Relaxed structures from a DFT study of these cases:
- H2 adsorbed on β-Si3N4(0001) with 6.0 OH and 6.0 NH per nm², carrying the product of O-H* + Mo(MeCp)(CO)2(NO) → O-Mo(CO)2(NO)* + MeCpH
- the reaction Mo(CO)2(NO)* + H2 → MoH(CO)2(NO)* + H* (with that H on an atom that held the fragment) on β-Si3N4(0001) with 6.0 OH and 6.0 NH per nm², carrying the product of O-H* + Mo(MeCp)(CO)2(NO) → O-Mo(CO)2(NO)* + MeCpH
- the reaction Mo(CO)2(NO)* + H2 → Mo(CO)(NO)(H2)* + CO on β-Si3N4(0001) with 6.0 OH and 6.0 NH per nm², carrying the product of O-H* + Mo(MeCp)(CO)2(NO) → O-Mo(CO)2(NO)* + MeCpH

They can include metastable forms and reference structures, such as a clean host or a free molecule. Learned potentials proposed many of the starting structures, and made any amorphous part.

A slab (CH37MoN61O11Si45), relaxed in r2SCAN+rVV10 with the first 60 atoms held:
156
Lattice="13.1581 0 0 -6.5791 11.3953 0 0 0 27.5" pbc="T T F"
H 10.907 0.976 6
H 6.859 1.361 6
H 1.971 1.461 6
H 4.328 4.775 6
H 0.28 5.159 6
H 8.55 5.26 6
H -2.251 8.573 6
H 6.859 8.958 6
H 1.971 9.058 6
H 4.546 1.866 6.36
H -0.657 2.727 6.36
H 9.269 3.005 6.359
H -2.033 5.664 6.36
H 5.922 6.525 6.36
H 2.689 6.803 6.359
H 4.546 9.463 6.36
H -0.657 10.323 6.36
H -3.89 10.602 6.359
N 8.772 0 7.197
Si 10.487 0.212 7.197
Si 7.731 1.379 7.197
Si 1.52 2.207 7.197
N -0.203 2.392 7.197
N 4.609 2.426 7.197
N 8.752 2.779 7.197
N 2.193 3.798 7.197
Si 3.908 4.011 7.197
Si 1.152 5.177 7.197
Si 8.099 6.006 7.197
N -1.97 6.225 7.197
N 6.376 6.191 7.197
N 2.173 6.577 7.197
N -4.386 7.597 7.197
Si -2.672 7.809 7.197
Si 7.731 8.975 7.197
Si 1.52 9.804 7.197
N -0.203 9.989 7.197
N 4.609 10.023 7.197
N -4.406 10.375 7.197
N 4.386 0 8.649
N 10.985 1.02 8.649
N 1.97 1.372 8.649
N 6.783 1.406 8.649
Si 5.059 1.591 8.649
Si -1.152 2.42 8.649
Si 9.251 3.586 8.649
N -2.193 3.799 8.649
N 4.406 4.818 8.649
N 0.203 5.205 8.649
N 8.549 5.171 8.649
Si -1.52 5.389 8.649
Si 5.427 6.218 8.649
Si 2.672 7.384 8.649
N 4.386 7.597 8.649
N -2.173 8.617 8.649
N 1.97 8.969 8.649
N 6.782 9.003 8.649
Si 5.059 9.188 8.649
Si -1.152 10.017 8.649
Si -3.908 11.183 8.649
N 8.772 0.001 10.118
Si 10.492 0.199 10.097
Si 7.738 1.391 10.098
Si 1.503 2.205 10.107
N -0.22 2.395 10.096
N 4.612 2.405 10.101
N 8.76 2.792 10.096
N 2.194 3.794 10.115
Si 3.913 3.995 10.098
Si 1.164 5.186 10.096
Si 8.082 6.01 10.097
N -1.972 6.207 10.094
N 6.358 6.2 10.1
N 2.188 6.589 10.099
N -4.388 7.601 10.122
Si -2.667 7.795 10.096
Si 7.743 8.995 10.097
Si 1.505 9.807 10.097
N -0.221 9.993 10.1
N 4.614 10.005 10.098
N -4.385 10.393 10.115
N 11.001 0.988 11.547
N 4.419 4.791 11.548
N 0.216 5.233 11.539
N 8.516 5.177 11.549
Si -1.502 5.371 11.545
N 1.946 8.978 11.548
N 1.92 1.371 11.571
N 6.799 1.431 11.55
Si 5.079 1.589 11.569
Si -1.168 2.405 11.556
Si 9.24 3.606 11.557
N 10.958 3.792 11.634
Si 5.413 6.2 11.564
Si 2.663 7.406 11.562
N -2.161 8.583 11.552
N 6.806 9.048 11.554
Si 5.076 9.182 11.558
Si -1.161 9.999 11.565
Si -3.914 11.221 11.584
N 4.387 7.596 11.659
N -2.191 11.393 11.666
Si 10.471 0.225 13.017
Si 7.735 1.366 13.017
N -0.19 2.448 12.965
N 4.555 2.443 12.971
N 8.767 2.735 12.961
Si 3.874 4.02 13.011
Si 1.146 5.165 13.008
Si 8.114 6.012 13.021
N -2.022 6.201 12.954
N 6.414 6.227 12.967
N 2.168 6.544 12.967
Si -2.669 7.774 13.008
Si 7.739 8.947 13.016
Si 1.537 9.82 13.017
N -0.165 10.016 12.971
N 4.554 10.03 12.97
N -4.321 10.31 13.035
N 8.775 0.004 13.14
Si 1.513 2.219 13.056
N 2.181 3.812 13.105
N -4.378 7.595 13.154
H -3.421 10.011 13.432
H 4.088 1.822 13.634
H 9.533 2.65 13.628
H -0.496 3.172 13.614
H -2.474 5.58 13.623
H 2.934 6.447 13.634
H 4.041 9.413 13.603
H 6.087 6.906 13.651
H -0.478 10.7 13.662
H 5.912 9.563 14.043
H 11.853 1.436 14.198
H -1.253 8.937 14.228
O 10.951 1.087 14.313
O 6.768 1.343 14.322
O 1.955 1.422 14.347
H 6.03 1.968 14.263
H 8.439 4.235 14.262
O 4.323 4.888 14.32
O 0.176 5.122 14.319
H 5.251 5.16 14.294
O 8.635 5.183 14.323
H -0.543 5.769 14.28
H 1.873 8.047 14.262
O -2.164 8.61 14.305
O 2.075 8.994 14.317
O 6.704 9.026 14.273
Mo -4.351 11.082 15.325
C -2.503 11.046 15.803
N -4.396 9.454 16.096
O -1.384 10.962 16.091
O -4.445 8.378 16.559
H 1.554 0.417 16.823
H 2.423 0.534 16.891
